With r²SCAN, we obtain for Ta<sub>3</sub>Sn (space group Pm-3m) (remark: doubtful: the cell is unstable against strain in DFT) an elastic constant C<sub>11</sub> of 149.8 GPa, an elastic constant C<sub>12</sub> of 208.1 GPa and an elastic constant C<sub>44</sub> of 90.07 GPa. Calculations on TlInTe<sub>5</sub> (space group C2) with PBE+D3(BJ) yield an atomic volume of 34.4 A^3/atom. With SevenNet-l3i5 (machine-learned potential), we obtain for SnS (space group Pnma) (uniaxial strain ∥ [001]: +2%, transverse dimensions constant) a lowest zone-center optical phonon frequency (negative if imaginary) of 23.82 cm⁻¹. With LDA, we obtain for ZrTa2Fe (space group P4/mmm) a magnetic moment of 0.11 μB/atom.